clean (110) GaP, reaction As(CH3)3(g) → As(CH3)2* + CH3* (dissociative adsorption; As(CH3)2 goes to the P atom and CH3 to the Ga atom) at two bonded surface atoms (bare Ga and bare P), periodic cell with a 1.25 nm² cross section | r2SCAN+rVV10 | product bond length r(As–P) for the newly formed bond 2.35 angstrom | product bond length r(C–Ga) for the newly formed bond 1.97 angstrom